Simulation summary

CsTlCu2Se2 [Cmcm]
functional: r2SCAN+rVV10
5p-projected electron count per Cs site in the occupied bands: 5.9
occupied Cs 5p band centre relative to the VBM: -8.41 eV
6s-projected electron count per Tl site in the occupied bands: 1.9
occupied Tl 6s band centre relative to the VBM: -5.05 eV
6p-projected electron count per Tl site in the occupied bands: 1.2
3d-projected electron count per Cu site in the occupied bands: 9.7

monoclinic Ba₃Ag₂As₄ [C2/m]
functional: r2SCAN+rVV10
4p-projected electron count per As site in the occupied bands: 4.3
occupied As 4p band centre relative to EF: -2.38 eV